Calculated properties

crystal; case; functional; remark; result
isolated slab with 5 metal-atom layers built from bulk P21/c ZrO2 in the (-111) orientation; 2×1 cell, bare; r²SCAN+rVV10; "not checked against measurements; the k-mesh can miss a band edge"; "ionisation energy (mean of both faces) 6.85 eV; electron affinity (mean of both faces) 2.92 eV; calculated band gap (counting any surface states) 3.92 eV"
substrate-free HfO2 film with a thickness of 5 cation layers, cut parallel to the (111) plane of the polar Pca21 crystal; polar axis c, at +3% biaxial strain, with 1 × (OH⁻ added on the positive face and H⁺ added on the negative face) per 48 Å² cell; one-shot HSE06 on r²SCAN+rVV10 orbitals and geometries; "this method missed its lab check; sensitive to the arrangement of H; the k-mesh can miss a band edge"; "ionisation energy (from the bulk band edge, polarization's positive face) 7.86 eV; ionisation energy (from the bulk band edge, polarization's negative face) 6.98 eV"
unsupported MgO(100) film (NaCl structure, Fm-3m, 9 cation layers); bare; one-shot HSE06 on r²SCAN+rVV10 orbitals and geometries; "this method missed its lab check; the k-mesh can miss a band edge"; ionisation energy (from the bulk band edge, mean of both faces) 6.25 eV
a free-standing (10-10) film of 6 cation layers cut from wurtzite (P63mc) GaN; in-plane lattice relaxed, with areas as cut, bare; one-shot HSE06 on r²SCAN+rVV10 orbitals and geometries; "not checked against measurements; the k-mesh can miss a band edge"; "ionisation energy (mean of both faces) 6.51 eV; electron affinity (mean of both faces) 3.64 eV; calculated band gap (counting any surface states) 2.87 eV"
unsupported slab model of β-Ga2O3(100) built from 6 cation layers of the C2/m crystal; indexed on a 12.2 × 3.0 × 5.8 Å cell, 2×1 cell, with 2 × (O replaced by 2 F) on each face per 35 Å² cell; one-shot HSE06 on r²SCAN+rVV10 orbitals and geometries; "not checked against measurements; the k-mesh can miss a band edge"; "ionisation energy (mean of both faces) 10.26 eV; electron affinity (mean of both faces) 5.96 eV; calculated band gap (counting any surface states) 4.30 eV"
free-standing (100) film of 4 cation layers cut from body-centred tetragonal (P42/mnm) ZnO; indexed on a 5.5 × 5.5 × 3.3 Å cell, bare; one-shot HSE06 on r²SCAN+rVV10 orbitals and geometries; "this method missed its lab check; the k-mesh can miss a band edge"; ionisation energy (from the bulk band edge, mean of both faces) 7.13 eV
6-cation-layer unsupported (101) slab of anatase TiO2 (space group I41/amd); bare; HSE06 on r²SCAN+rVV10 geometries; "this method missed its lab check; the k-mesh can miss a band edge"; ionisation energy (from the bulk band edge, mean of both faces) 8.47 eV
substrate-free Hf0.5Zr0.5O2 film with a thickness of 6 cation layers, cut parallel to the (111) plane of the polar Pca21 crystal; polar axis c, Hf and Zr in alternate planes, with 1 × (OH⁻ added on the positive face and H⁺ added on the negative face) per 45 Å² cell; r²SCAN+rVV10; "the same calculation in HSE06 missed its lab check; sensitive to the arrangement of H; the k-mesh can miss a band edge"; "ionisation energy (from the bulk band edge, polarization's positive face) 7.03 eV; ionisation energy (from the bulk band edge, polarization's negative face) 6.39 eV"
a free-standing (11-20) film of 6 cation layers cut from α (corundum, R-3c) Al2O3; indexed on a 4.8 × 4.8 × 13.0 Å cell, with 1 H2O taken up on each face per 36 Å² cell; one-shot HSE06 on r²SCAN+rVV10 orbitals and geometries; "this method missed its lab check; sensitive to the arrangement of H; the k-mesh can miss a band edge"; ionisation energy (from the bulk band edge, mean of both faces) 7.83 eV
a free-standing (100) film of 2 cation layers cut from rutile (P42/mnm) GeO2; bare; HSE06 on r²SCAN+rVV10 geometries; "not checked against measurements; the film left that phase as it relaxed, and what it became depends on the search; the k-mesh can miss a band edge"; "ionisation energy (mean of both faces) 9.16 eV; electron affinity (mean of both faces) 4.05 eV; calculated band gap (counting any surface states) 5.11 eV"